Calculated properties

* α-cristobalite SiO2(101) surface with 4.9 single silanol groups per nm², band of the Si-O stretch of O bonded to Ru and Si (one mode per cell) at the reacting site after the step O-Ru(C5H5)(CO)2* + H2O → O-Ru(OH)(CO)2* + CpH (earlier: RuCpEt(CO)2 binds at O-H and loses Et as C2H6), 1.6 nm² per periodic cell: PBEsol (remark: the product may have lower forms) average length of the stretching bonds 1.612 Å
* H-covered Si(111), band of the Ge-H stretch of GeH bonded to three Si (2 modes per cell) at the reacting site before the step H* + H* → H2(g) (at two neighbouring top atoms (Ge-H and Ge-H)), 1.2 nm² cell: PBEsol average length of the stretching bonds 1.548 Å
* OH-terminated amorphous InGaZnO4 (6.9 OH nm⁻²), band of the Zr-O stretch of O bonded to two Zn and Zr (one mode per cell) at the reacting site before the step O-ZrCl3* + H2O → O-ZrCl2(OH)* + HCl (earlier: ZrCl4 binds at O-H and loses Cl as HCl), 1.2 nm² per periodic cell: PBEsol (remark: one small patch, and a learned potential made the glass; other bonds also changed, which the equation doesn't show) average length of the stretching bonds 1.932 Å
* (0001) face of beta-Si3N4 carrying 6.0 NH2 sites and 6.0 NH sites per nm², band of the Si-N stretch of NH2 bonded to Hf and Si (mixed with the motion of the slab's own bonds; symmetric Si-N stretch of N bonded to Hf and two Si; 5 modes per cell) at the reacting site after the step N-HfCl2(NH2)* + NH3 → N-HfCl(NH2)2* + HCl (earlier: HfCl4 binds at N-H and loses Cl as HCl, then NH3 replaces the grafted group's Cl with NH2, releasing HCl), 1.5 nm² per periodic cell: rev-vdW-DF2 (remark: the product may have lower forms) average length of the stretching bonds 1.766 Å
* hydroxylated monoclinic HfO2(001) slab carrying 7.6 bridging OH groups per square nanometer, band of the antisymmetric Hf-O stretch of OH bonded to two Hf (3 modes per cell) at the reacting site before the step O-H* + (O)2HfCl2* → (O)3HfCl* + HCl (earlier: HfCl4 binds at O-H and loses Cl as HCl, then the grafted group loses Cl as HCl to another O-H; one surface proton had also moved), 1.1 nm² per periodic cell: r²SCAN+rVV10 average length of the stretching bonds 2.147 Å, Cartesian force constant of the bonded pair projected onto the bond axis 5.1 eV/Å²